Task: estimate the HSE06 result for Si-site Be (Be_{Si}) in 4H-carborundum (space group P6_3mc) (4H polytype, charge -1, spin 1/2, on the hexagonal site of Si, about Cs symmetry, nucleus: C with 4 Si at 1.89 to 1.90 Å, 2.95 Å from the atom with the most spin, mean of 2 alike).
Answer: ¹³C isotropic hyperfine parameter a_iso 12.7 MHz, ¹³C anisotropic hyperfine parameter b (A∥ = a + 2b) 5.51 MHz, Voronoi spin population of the atom 0.049 electrons, s-projected spin magnetization within the atom's PAW sphere 0.003 electrons and p contribution to the site's PAW-sphere spin magnetisation 0.029 electrons

Task: estimate the PBEsol on HSE06 geometries result for a Pd substitutional (Pd_{C}) in C (carbon) (space group Fd-3m) (charge +1, spin 1/2, about C3v symmetry, nucleus: C with 4 C at 1.52 to 1.55 Å, 5.44 Å from the atom with the most spin, mean of 3 alike).
Answer: ¹³C isotropic hyperfine parameter a_iso 7.65 MHz, ¹³C anisotropic hyperfine parameter b (A∥ = a + 2b) 1.06 MHz and Voronoi spin population of the atom 0.008 electrons